{"compound": "surface-bound Al(CH3)F2 on aluminum-terminated Al3Ta(110)", "method": "rev-vdW-DF2", "d(Al_ads–Ta_surf), shortest [Å]": 2.81, "shortest Al_ads–Al_surf distance [Å]": 2.87, "d(F_ads–Al_surf), shortest [Å]": 1.89, "Al–C bond length in the adsorbate [Å]": 1.96, "C–H bond length in the adsorbate [Å]": 1.10, "Al–F bond length in the adsorbate [Å]": 1.86}